## Ge₂Pu in #141
r2SCAN meta-GGA results
absolute local spin moment on Pu including SOC: 4.86 μ_B